Calculated properties

dissociative ionization of gaseous MnBr(CO)₅ into Mn(CO)₅ + Br⁺ + 2 e⁻ by electron impact
functional: ωB97M-V//ωB97X-D3(BJ)
remark: not checked against measurements; the double hybrid and the other functionals disagree
thermochemical threshold energy at 0 K: 14.58 eV